compound, system, functional, smallest Cl–Ta–O valence angle [deg], largest Cl–Ta–O bond angle [deg], bond angle ∠(O–Ta–O) [deg]
gaseous TaCl3(OiPr)2⁺, "doublet, cation of: trichlorodiisopropoxotantalum", ωB97X-D3(BJ), 92, 141, 107